Computed values

When Ge<sub>Si</sub>-v<sub>C</sub> in 4H-SiC [No. 186] (global-minimum configuration found for each charge state) is calculated with DD-r2SCAN (remark: not checked against measurements), the trace of the relaxation volume tensor for q = +2, E<sub>F</sub> at the VBM is 1.9 Å³, the trace of the relaxation volume tensor for q = +2, E<sub>F</sub> at the CBM is 2.9 Å³, the ∂E^f/∂ε<sub>biax</sub>, (001) plane, tensile ε > 0, q = +2, E<sub>F</sub> = VBM is -87 meV/%, the dE_f/dε for uniaxial stress ∥ [100] (ε > 0 in tension, q = +2, E<sub>F</sub> = E<sub>VBM</sub>, min. over orientations) is -60 meV/% and the maximum strain derivative of the defect formation energy over orientations, uniaxial tension along [100], charge state +2, Fermi level at the VBM is -22 meV/%.